Computed values

- KYP2O7 in P21/c: r²SCAN+rVV10 net spin moment 0.00 μB per atom
- CaSi2Sb in P21/m: DFT (r2SCAN) net spin moment 0.00 μB per atom